* monoclinic AgF (space group #11): DFT-r2SCAN electric field gradient Vzz at Ag -3.32 ×10²¹ V/m², electric field gradient asymmetry η at the silver nucleus 0.06, electric field gradient Vzz at F 3.01 ×10²¹ V/m², electric field gradient asymmetry η at the fluorine nucleus 0.08
* rhombohedral Sb3Se2 (space group #166): r2SCAN+rVV10 interband contribution to ε2 at 0.5 eV 42, interband contribution to ε2 at 0.75 eV 15, interband contribution to ε2 at 1 eV 14, interband contribution to ε2 at 1.25 eV 14, interband contribution to ε2 at 1.5 eV 13, interband contribution to ε2 at 2 eV 26